DFT results

r2SCAN on HSE06 geometries predicts that a V_O center in monoclinic Ga₂O₃ (charge +1, spin 1/2, on the O site with 3 Ga at a mean 1.91 Å, about Cs symmetry, nucleus: Ga with 5 O at 1.90 to 2.03 Å, 3.49 Å from the atom with the most spin, mean of 2 alike) (remark: this charge is never the stable one) has an e²qQ/h for ⁶⁹Ga of 27.7 MHz and a net unpaired spin inside the atomic Voronoi polyhedron of 0.064 electrons.
r2SCAN on HSE06 geometries gives a Hᵢ center in GaN (charge 0, spin 1/2, about C3v symmetry, nucleus: Ga with 4 N at 1.94 to 1.95 Å, 4.06 Å from the atom with the most spin, mean of 3 alike) (remark: this charge is never the stable one) an e²qQ/h for ⁶⁹Ga of 2.45 MHz and a net unpaired spin inside the atomic Voronoi polyhedron of 0.014 electrons.
r2SCAN on HSE06 geometries gives a Gaᵢ center in ZnGaInO₄ (No. 10) (Ga and Zn ordered in rows, charge +2, spin 1/2, about Cs symmetry, nucleus: Ga with 4 O at 1.86 to 1.93 Å and 1 In at 2.47 Å, part of the defect, 2.47 Å from the atom with the most spin) (remark: this charge is never the stable one) an e²qQ/h for ⁶⁹Ga of -18.8 MHz and a net unpaired spin inside the atomic Voronoi polyhedron of 0.144 electrons.